{"formula": "ScTa5", "sg": "#12", "xc": "MACE-MPA-0 (machine-learned potential)", "mean atomic volume [A^3/atom]": 18.8}
{"formula": "plutonium", "sg": "#70", "case": "biaxial ε_∥ = +2.4%, (010) plane", "xc": "r2SCAN meta-GGA", "remark": "doubtful", "cell length a [Å]": 3.701, "c-axis lattice parameter [Å]": 7.027}
{"formula": "Ti2NbWC3", "sg": "Cm", "case": "+2.4% biaxial strain in the (001) plane", "xc": "GGA-PBEsol", "remark": "doubtful: the average over energy may be far from the value at the Fermi level itself, and can even change the other way", "electronic DOS in a window of about ±0.2 eV centered on the Fermi energy [states/eV per atom]": 0.404}
{"formula": "HfTi3Co2Au2", "sg": "#8", "case": "under an applied pressure of 15 GPa", "xc": "r2SCAN meta-GGA", "mean atomic volume [A^3/atom]": 14.5}
{"formula": "BTe3O3F15", "sg": "#176", "case": "biaxial ε_∥ = +1.5%, (0001) plane", "xc": "r2SCAN+D3(BJ)", "electron effective mass m* [m_e]": 1.17}
{"formula": "Pd3Ge", "sg": "#194", "xc": "vdW-DF-cx", "remark": "doubtful: it includes the strain energy of another functional's geometry", "formation energy [eV per atom]": -0.36}
{"formula": "Co4SiGe", "sg": "#31", "case": "at the lattice parameters of Ru4SiGe", "xc": "TASK", "calculated bandgap energy [eV]": 0.00}
{"formula": "PtNi3SiGe", "sg": "#187", "xc": "GGA-PBEsol", "remark": "doubtful: two programs disagree under PBEsol", "optical constant k at λ = 589 nm": 2.662, "optical constant k at λ = 193 nm": 2.204}
{"formula": "Nb2WSi3C6", "sg": "#156", "xc": "GGA-PBEsol", "formation energy [eV per atom]": 0.06}
{"formula": "Mo3W3Si2", "sg": "#155", "case": "biaxial ε_∥ = -1%, (0001) plane", "xc": "GGA-PBEsol", "remark": "doubtful", "electronic DOS in a window of about ±0.2 eV centered on the Fermi energy [states/eV per atom]": 0.445}
{"formula": "Mn4GeC2As", "sg": "#187", "xc": "r2SCAN meta-GGA", "remark": "doubtful", "formation energy [eV per atom]": -0.08}
{"formula": "Na2AlFeO4", "sg": "P2/m", "xc": "r2SCAN meta-GGA", "remark": "doubtful", "electron effective mass m* [m_e]": 4.93}
{"formula": "La6GdSe8", "sg": "#225", "case": "biaxial ε_∥ = -1.2%, (001) plane", "xc": "GGA-PBEsol", "remark": "doubtful", "spin polarisation near the Fermi level [%]": -39.04}
{"formula": "C7H5NS5", "sg": "P-1", "case": "-1.5% uniaxial strain along [100], other dimensions held", "xc": "rVV10", "electron effective mass m* [m_e]": 1.21}
{"formula": "Ti5Co4Al", "sg": "#123", "xc": "PET-OMat-S (machine-learned potential)", "Voigt–Reuss–Hill shear modulus [GPa]": 50.87, "Hill-averaged Young's modulus [GPa]": 136.3, "C11 [GPa]": 197.3, "C12 [GPa]": 98.11, "C13 [GPa]": 124.5, "C33 [GPa]": 191.2}
{"formula": "C5H4N2O3Se2", "sg": "#2", "case": "under an applied pressure of 1.5 GPa", "xc": "revPBE0", "calculated E_g^dir [eV]": 3.912}